DFT results

According to PBEsol on HSE06 geometries, gold at a substitutional site adjacent to tellurium at a substitutional site in Si (charge 0, spin 1/2, about Cs symmetry, nucleus: Si with 3 Si at 2.32 Å and 1 Au at 2.35 Å, 2.35 Å from the atom with the most spin) (remark: rough, as it's sensitive to the k-mesh; the isotropic part lacks core polarization) has a ²⁹Si isotropic hyperfine coupling constant of 10.6 MHz and a ²⁹Si anisotropic HFCC A_aniso (A∥ = A_iso + 2A_aniso) of 0.07 MHz.
At the DFT-HSE06 level, a boron-for-silicon substitution adjacent to a sulfur-for-carbon substitution in 4H-SiC (4H polytype, charge 0, spin 1/2, on the hexagonal site of C and the hexagonal site of Si, about Cs symmetry, nucleus: Si with 3 C at 1.83 to 1.84 Å and 1 S at 2.23 Å, with the most spin) (remark: the cell is far too small for this state; sensitive to the k-mesh; the isotropic part lacks core polarization) shows a ²⁹Si isotropic hyperfine coupling constant of -25.6 MHz and a ²⁹Si anisotropic HFCC A_aniso (A∥ = A_iso + 2A_aniso) of -14.6 MHz.